First-principles data

Within B3LYP-D4/C-PCM with no outer waters, [Hf(SO4)(H2O)7]²⁺ in aqueous solution (square antiprismatic, singlet, ligand bound by 1 sulfuryl O; ligand, in any protonation state: sulfate) is found to have a bond length from Hf to the ligand's sulfuryl O of 2.072 Å, a r_min(Hf–O_water) of 2.214 Å and a longest Hf–O(H2O) bond of 2.277 Å.